Compound & Symmetry & System & Functional & Result \\
\hline
Pt$_6$Mg$_5$Ca & Cmmm & (010) face, 19.1 Å thick film & HSE & work function Φ 3.9 eV \\
HfTa2Nb2 & R-3m & (10-10) surface, 10.9 Å film & GGA-PBEsol & work function Φ 3.8 eV \\
Sc5RhPd4 & P4/mmm & (101) surface, 12.8 Å film & r²SCAN & γ$_{surf}$ 1.7 J/m2 \\
Ni7RhPd2 & C2 & - & PBEsol+DMFT & maximum PM-phase persistent d-shell moment 0.483 μ_B; highest instantaneous on-site magnetic moment of the d electrons 1.243 μ_B; mass enhancement m*/m 2.242 \\